DFT results

compound, symmetry, theory, result
Mg₂Na₂P₃O₉N, "P2₁3, No. 198", r2SCAN, rms atomic displacement of sodium per Cartesian direction at 298 K 0.137 angstrom; rms atomic displacement of magnesium per Cartesian direction at 298 K 0.082 angstrom; rms atomic displacement of phosphorus per Cartesian direction at 298 K 0.070 angstrom; rms atomic displacement of oxygen per Cartesian direction at 298 K 0.095 angstrom; rms atomic displacement of nitrogen per Cartesian direction at 298 K 0.074 angstrom
Ca₂V₂O₇ (calcium pyrovanadate), "P1̄, No. 2", r2SCAN, rms atomic displacement of calcium per Cartesian direction at 298 K 0.096 angstrom; rms atomic displacement of vanadium per Cartesian direction at 298 K 0.075 angstrom; rms atomic displacement of oxygen per Cartesian direction at 298 K 0.102 angstrom
orthorhombic yttrium manganite, "Pnma, No. 62", r2SCAN+U, rms atomic displacement of yttrium per Cartesian direction at 298 K 0.068 angstrom; rms atomic displacement of manganese per Cartesian direction at 298 K 0.063 angstrom; rms atomic displacement of oxygen per Cartesian direction at 298 K 0.076 angstrom
Sn₂RuNiTa₂, "I4̄2d, No. 122", r2SCAN, rms atomic displacement of tantalum per Cartesian direction at 298 K 0.059 angstrom; rms atomic displacement of nickel per Cartesian direction at 298 K 0.065 angstrom; rms atomic displacement of ruthenium per Cartesian direction at 298 K 0.056 angstrom; rms atomic displacement of tin per Cartesian direction at 298 K 0.063 angstrom
pyrochlore samarium stannate, -, r2SCAN, rms atomic displacement of samarium per Cartesian direction at 298 K 0.072 angstrom; rms atomic displacement of tin per Cartesian direction at 298 K 0.052 angstrom; rms atomic displacement of oxygen per Cartesian direction at 298 K 0.074 angstrom
NiMgYbH₄, "P2₁3, No. 198", r2SCAN, rms atomic displacement of ytterbium per Cartesian direction at 298 K 0.158 angstrom; rms atomic displacement of magnesium per Cartesian direction at 298 K 0.102 angstrom; rms atomic displacement of nickel per Cartesian direction at 298 K 0.094 angstrom; rms atomic displacement of hydrogen per Cartesian direction at 298 K 0.164 angstrom
Ti₂GeSi, "P2₁/m, No. 11", r2SCAN, rms atomic displacement of titanium per Cartesian direction at 298 K 0.065 angstrom; rms atomic displacement of germanium per Cartesian direction at 298 K 0.066 angstrom; rms atomic displacement of silicon per Cartesian direction at 298 K 0.065 angstrom
Fe₂MnF₆, "P4₂/mnm, No. 136", r2SCAN+U, rms atomic displacement of manganese per Cartesian direction at 298 K 0.091 angstrom; rms atomic displacement of iron per Cartesian direction at 298 K 0.086 angstrom; rms atomic displacement of fluorine per Cartesian direction at 298 K 0.116 angstrom
double perovskite IrMgNd₂O₆, -, r2SCAN, rms atomic displacement of neodymium per Cartesian direction at 298 K 0.071 angstrom; rms atomic displacement of magnesium per Cartesian direction at 298 K 0.069 angstrom; rms atomic displacement of iridium per Cartesian direction at 298 K 0.053 angstrom; rms atomic displacement of oxygen per Cartesian direction at 298 K 0.080 angstrom
TlPdEr, "P6̄2m, No. 189", r2SCAN, rms atomic displacement of erbium per Cartesian direction at 298 K 0.098 angstrom; rms atomic displacement of palladium per Cartesian direction at 298 K 0.100 angstrom; rms atomic displacement of thallium per Cartesian direction at 298 K 0.095 angstrom
Pb₃Li₁₄Cs₂O₁₄, "Immm, No. 71", r2SCAN, rms atomic displacement of cesium per Cartesian direction at 298 K 0.113 angstrom; rms atomic displacement of lithium per Cartesian direction at 298 K 0.110 angstrom; rms atomic displacement of lead per Cartesian direction at 298 K 0.065 angstrom; rms atomic displacement of oxygen per Cartesian direction at 298 K 0.086 angstrom
TaLaCa₂O₆, "Pc, No. 7", r2SCAN, rms atomic displacement of calcium per Cartesian direction at 298 K 0.085 angstrom; rms atomic displacement of lanthanum per Cartesian direction at 298 K 0.080 angstrom; rms atomic displacement of tantalum per Cartesian direction at 298 K 0.061 angstrom; rms atomic displacement of oxygen per Cartesian direction at 298 K 0.094 angstrom